Calculated properties

r2SCAN meta-GGA predicts that N diffusion along the coincidence interface of Ru(0001) with N-terminated wurtzite AlN(000-1) (matched at 4:3 surface cells, rotated by 30°, AlN strained by 0.5% and 0.5%) (remark: this method missed its lab check; an idealized interface) has an E$_m$ of interstitial N along [2-1-10] of 1.13 eV and an E$_m$ of interstitial N along [01-10] of 1.13 eV.